Calculated properties

1. CaSrBa2 (space group R3m, No. 160): SevenNet-l3i5 (machine-learned potential) volume 56.3 Å³ per atom
2. WTaS3Te (space group Cm, No. 8), 2D form, 2L: HSE06+D3(BJ) (remark: doubtful) work function 5.92 eV
3. TiTe (space group Pnma, No. 62), (010)-oriented surface, d_slab = 11.0 Å: DFT-LDA density of states within about 0.2 eV of the Fermi level 0.939 states/eV per atom
4. Pt2GeSn (space group Pmmn, No. 59), neutral V_{Pt} defect, calculated in a cell of 32 atoms: r2SCAN-L density of states within about 0.4 eV of the Fermi level 0.399 states/eV per atom
5. NbNiSi (space group Pnma): r2SCAN meta-GGA energy of formation -0.76 eV per atom
6. Al2Ga2Ba2Se7S (space group Cm, No. 8): r2SCAN meta-GGA mean distance from S to its 2 nearest neighbours 2.286 Å, mean distance from Se to its 2 nearest neighbours 2.411 Å
7. Ga3AlSe4TeS (space group Pm, No. 6): PET-OMat-S+D3(BJ) (machine-learned potential) bulk modulus 28 GPa
8. Sc2IrInO8 (space group Cmmm), neutral O vacancy (next to 1 In and 2 Sc), 24-atom cell: HSE06 hybrid DFT density of states within about 0.4 eV of the Fermi level 0.215 states/eV per atom
9. Sr6Pt2Au (space group P-31m), (11-20) surface, 3.7 Å film: HSE06 hybrid DFT work function 2.58 eV
10. Sn2CuLa8 (space group P-1, No. 2), (010)-oriented surface, d_slab = 12.9 Å: r2SCAN meta-GGA density of states within about 0.2 eV of the Fermi level 0.880 states/eV per atom
11. PbSc (space group Pnma, No. 62): optB86b-vdW theoretical band gap 0.00 eV
12. VBr2I (space group Cmcm, No. 63), neutral v_{V} defect, 32-site supercell, all Δμ = 0 relative to the elemental phases: HSE06+D3(BJ) (remark: doubtful: it includes the strain energy of another functional's geometry) defect formation energy 5.56 eV